DFT results

chlorine-terminated Si(111) surface, reaction P(SiH3)3(g) + Cl* → P(SiH3)2* + SiH3Cl(g) (exchange with a surface group; the two bonds swap partners) at a surface Si atom, slab area 1.15 nm² per cell
functional: r²SCAN+rVV10
remark: its k-points omit Γ, so the gap may be too wide
highest occupied level of the slab (before the step, relative to vacuum): -6.01 eV
lowest unoccupied level of the slab (before the step, relative to vacuum): -4.82 eV
highest occupied level of the slab (after the step, with any gaseous product gone, relative to vacuum): -5.74 eV

splitting of surface-bound Mo(NH2)I3 into surface-bound Mo(NH)I3 and one hydrogen adatom on the (001) face of beta-Mo2N terminated by molybdenum and nitrogen
functional: harmonic transition-state theory on optB88-vdW//rev-vdW-DF2
remark: the same calculation in rev-vdW-DF2 missed its lab check on barriers; the program warned about an electronic state
log10 of the backward rate constant in s⁻¹ (300 °C, per site at unit coverages): 2.0

clean rutile SnO2(110), surface Sn atom (bonded to 5 O, and to Cl of the adsorbate; 1.5 Å below the adsorbate-free surface's top heavy atom; one of 2 alike) beside the adsorbed product of the step HfCl4 → HfCl3* + Cl*, 0.78 nm⁻² coverage
functional: PBEsol ΔSCF on r²SCAN+rVV10 geometries
remark: its lab check passed, but had no case like this; its calibration, in a metal, may not carry over; the product may have lower forms
core-level Sn 3d5/2 binding energy (from the vacuum level of the adsorbate-free surface, calibrated to one measured line): 493.08 eV

4H-carborundum, substitutional cadmium on the silicon site, hexagonal Si site, spin moment 3 μB in charge state +1 and 2 μB in charge state 0
functional: HISS
remark: this method missed its lab check
transition level above valence band (+1/0): 0.73 eV
transition level below conduction band (+1/0): 2.95 eV

RhO(MeCp) adsorbed on Rh(211)
functional: rev-vdW-DF2
remark: this method missed its lab check
formation energy (against Rh(s), CH4(g), H2O(g) and H2(g)): 4.74 eV

conversion of RhF6* + H* to RhF5* + HF* on the Si-terminated (011) slab of RhSi in the MnP structure (unit cell with b < a < c)
functional: r²SCAN+rVV10//rev-vdW-DF2
remark: the same calculation in rev-vdW-DF2 missed its lab check; only an estimate, as no saddle converged; further bonds break past the saddle
activation barrier from the separately adsorbed reactants: 1.10 eV

NH2/NH-terminated amorphous Si3N4 (4.3 NH2/nm², 4.3 NH/nm²), reaction N-H* + Hf(NMe2)4 → N-Hf(NMe2)3* + HNMe2 (Hf(NMe2)4 = tetrakis(dimethylamido)hafnium), simulation cell cross-section 1.16 nm²
functional: ωB97M-V//r²SCAN+rVV10
remark: not checked against measurements; includes a surface proton's move; its edge-sharing tetrahedra may be unusually reactive; one patch of a glass that a learned potential made; the slab has a lower form
reaction energy (from the separated reactants to the adsorbed products): -1.12 eV
reaction energy (from the separated reactants to the separated products): -0.39 eV
reaction energy (from the separated reactants to the separated products, with the surface annealed): -1.27 eV
desorption energy of the gaseous product: 0.73 eV

amorphous indium-zinc oxide (5:1 In:Zn), In atom (with a share of the trapped electrons; neighbours O at 2.16, 2.18, 2.26, 2.33 and 2.62 Å; nearest metal In at 2.76 Å; 2.53 Å from the defect) at interstitial H (charge -1; as a hydroxyl; nearest metals In at 2.5 Å, In at 2.6 Å, In at 2.6 Å, In at 2.7 Å and In at 3.0 Å)
functional: HSE06 on r²SCAN geometries
remark: such values missed their lab check, which had only other elements; a learned potential made the glass; it may ionize in a larger cell; metals trap two of the electrons, and in HSE06 such forms are almost never as stable as charge +1; includes a lasting rearrangement of the glass
quadrupole coupling C_Q of ¹¹⁵In: -331 MHz
field-gradient asymmetry η: 0.37